Calculations on tetragonal HfScN₂ (No. 123) (superlattice with 1/1 periodicity) with PET-OMat-S (machine-learned potential) yield a volume of 11.5 Å³/atom.
With PBE+D3(BJ), we obtain for a 2D sheet of SnSSe (double layer, interlayer rotation 180°, S at the Se top site) a lattice constant a of 3.735 Å, a mean distance to the nearest neighbour of 2.636 Å, a height between the outermost atoms of 9.850 Å and a spacing of the two layers' centres of 6.767 Å.
With r²SCAN+rVV10, we obtain for a 2D sheet of tungsten(IV) selenide (WSe₂) (2L, θ = 180°, Se-over-hollow registry) an electron affinity of 3.69 eV.
With GGA-PBEsol, we obtain for tetragonal AlInB₂Sb₄ (No. 115) (superlattice with 1/1 periodicity) a density of states within about 0.4 eV of the Fermi level of 0.137 states/eV per atom.
Calculations on monoclinic InGaNAs (No. 7) (superlattice with 2/2 periodicity) with GGA-PBEsol yield a density of 6.039 g/cm³, a mean distance to the nearest neighbour of 2.142 Å, a lattice constant a of 6.264 Å, a lattice constant b of 7.493 Å, a lattice constant c of 6.408 Å and a β of the conventional cell of 90.15 °.
Calculations on rhombohedral Sc₂AlGaO₆ (No. 146) with GGA-PBE yield a density of 4.446 g/cm³, a mean distance to the nearest neighbour of 1.955 Å, a lattice constant a of 5.171 Å, a lattice constant c of 13.68 Å and a mean distance from Sc to its 6 nearest neighbours of 2.136 Å.
With GGA-PBE, we obtain for Ni2SeS (P-6m2) (1 + 1 superlattice) a volume of 14.5 Å³/atom.
Calculations on orthorhombic AlInGaSb₃ (No. 31) (superlattice with 2/2 periodicity) with MACE-MPA-0 (machine-learned potential) yield an energy of formation of -0.14 eV/atom.
Calculations on a 2D sheet of Bi₂Te₂S (bilayer, parallel stacking, Te over Te) with r²SCAN+D3(BJ) yield an electron affinity of 4.45 eV.
Calculations on a 2D sheet of tungsten(IV) sulfide (WS₂) (double layer, interlayer rotation 180°, S at the W top site) with PBE+D3(BJ) yield an ionization energy of 5.25 eV.
Calculations on tetragonal NaAgCl₂ (No. 129) (superlattice with 2/2 periodicity) with r²SCAN yield a density of 3.896 g/cm³, a mean distance to the nearest neighbour of 2.774 Å, a lattice constant a of 3.929 Å, a lattice constant c of 11.14 Å, a mean distance from Ag to its 6 nearest neighbours of 2.777 Å and a mean distance from Na to its 6 nearest neighbours of 2.785 Å.
Calculations on a 2D sheet of molybdenum(IV) telluride (MoTe₂) (2L, θ = 180°, Te-over-hollow registry) with rev-vdW-DF2 yield a lattice constant a of 3.550 Å, a mean distance to the nearest neighbour of 2.738 Å, a height between the outermost atoms of 10.86 Å and a spacing of the two layers' centres of 7.232 Å.
Calculations on tetragonal In₂NaLiO₂ (No. 123) (superlattice with 1/1 periodicity) with GGA-PBE yield a density of 5.108 g/cm³, a mean distance to the nearest neighbour of 2.257 Å, a lattice constant a of 3.245 Å, a lattice constant c of 9.004 Å, a mean distance from Li to its 4 nearest neighbours of 2.294 Å and a mean distance from Na to its 4 nearest neighbours of 2.294 Å.
With GGA-PBEsol, we obtain for CoPtNi2Cu2 (P3m1) (2 + 2 superlattice) a net moment of 0.47 μB/atom.
Calculations on CdZnS2 (P-4m2) with r²SCAN yield a mean electron mass of 0.17 m_e.
With GGA-PBE, we obtain for Pt (Fm-3m) a density of states within about 0.4 eV of the Fermi level of 1.553 states/eV per atom.
Calculations on a 2D sheet of diantimony triselenide (Sb₂Se₃) with PBE+D3(BJ) yield a lattice constant a of 4.005 Å, a mean distance to the nearest neighbour of 2.831 Å and a height between the outermost atoms of 6.894 Å.
With LDA, we obtain for a sheet of CoO2 (two layers, turned 180°, O over Co) a density of states within about 0.2 eV of the Fermi level of 0.878 states/eV per atom, a spin polarisation near the Fermi level of -51.33 % and a largest spin moment on one atom of 0.618 μB.
Calculations on InGaAl4P2As4 (Pmm2) (2 + 2 superlattice) with GGA-PBE yield a hole mass (harmonic mean over directions) of 0.214 m_e.
With r²SCAN, we obtain for tetragonal AgAuCu₂Sn₂ (No. 107) (superlattice with 1/1 periodicity) an energy of formation of 0.01 eV/atom.
With GGA-PBEsol, we obtain for trigonal ZnCdSeTe (No. 156) (superlattice with 1/1 periodicity) a calculated band gap of 0.69 eV.
With LDA, we obtain for tetragonal RhPt (No. 123) (superlattice with 1/1 periodicity) a calculated band gap of 0.00 eV.
Calculations on Ca4AsPO (P4/mmm) (2 + 2 superlattice) with GGA-PBEsol yield an energy of formation of -1.74 eV/atom.
With GGA-PBEsol, we obtain for HfZrSiGeO8 (I-4) (1 + 1 superlattice) (remark: doubtful) a hole mass (harmonic mean over directions) of 1.452 m_e.